{"formula": "PtCu2Zn", "sg": "P4/mmm", "xc": "DFT-r2SCAN", "average Bader charge of Pt [e]": -0.81, "average Bader charge of Cu [e]": 0.15, "average Bader charge of Zn [e]": 0.50}
{"formula": "YSc2AuC", "sg": "P4/mmm", "xc": "DFT-r2SCAN", "Y 4d electron count per atom (filled states)": 2.1, "Y 4d-band center vs. E_F (occupied states) [eV]": -2.35, "Sc 3d electron count per atom (filled states)": 1.7, "Sc 3d-band center vs. E_F (occupied states) [eV]": -2.02, "Au 5d electron count per atom (filled states)": 9.6, "Au 5d-band center vs. E_F (occupied states) [eV]": -4.59}